Computed values

Task: estimate the PBEsol result for a film with its surfaces parallel to the (110) planes of Co2PtAl3 (about 8 Å thick (on the ordered crystal's own axes), with Ru for the outermost Al).
Answer: calculated band gap 0.00 eV

Q: What does MACE-MPA-0 (machine-learned potential) give for Ti4WCo3 (space group P4/mmm, no. 123)?
A: The shear modulus (Hill average) is 50.14 GPa, the Young's modulus (Hill average) is 137.2 GPa, the elastic constant C11 is 243.2 GPa, the elastic constant C12 is 157.0 GPa, the elastic constant C13 is 128.8 GPa and the elastic constant C33 is 245.6 GPa.